DFT results

Ba<sub>3</sub>In<sub>2</sub>O<sub>6</sub> (I4/mmm); HSE06; calculated direct band gap: 2.84 eV
Sr<sub>3</sub>ONF (Imm2); HSE06; calculated direct band gap: 2.63 eV; calculated band gap including spin-orbit coupling: 2.50 eV; mass density: 4.73 g/cm³; formation energy ΔE<sub>cp</sub> relative to the most competing phases: 19 meV per atom
TiV<sub>2</sub>O<sub>7</sub> (C2/c); r2SCAN+U+rVV10; calculated direct band gap: 1.92 eV
NbO(PO<sub>4</sub>) (P2<sub>1</sub>/c); HSE06; calculated direct band gap: 4.08 eV; calculated band gap including spin-orbit coupling: 4.07 eV
CuRe2O8 (P-1); r2SCAN+U+rVV10; calculated direct band gap: 2.34 eV
Pb3Ru4O13 (Pmma); HSE06; calculated direct band gap: 0.05 eV
Al<sub>2</sub>SnS<sub>4</sub> (Pccn); HSE06; calculated direct band gap: 2.95 eV
MgZn2BeTe4 (Pmn21); HSE06; calculated direct band gap: 2.71 eV